Simulation summary

At the r2SCAN+U level, double perovskite Ca2FeWO6 (P21/c) shows an avg. spin mag. moment per Fe (own + induced) of 4 μB.
According to r²SCAN, Fe2HfP2 (P-3m1) (remark: With all its spins parallel, the crystal lies 77 meV per spin above this order in r2SCAN, which is far more than in the model. So its spins don't follow the model, and none of these values can be relied on) has an avg. spin mag. moment per Fe (own + induced) of 1.94 μB.
At the r²SCAN level, Sr3Mn2O7 (I4/mmm) shows an avg. spin mag. moment per Mn (own + induced) of 2.93 μB.
According to r²SCAN, RuCa2O4 (Pbca) has an avg. spin mag. moment per Ru (own + induced) of 2 μB.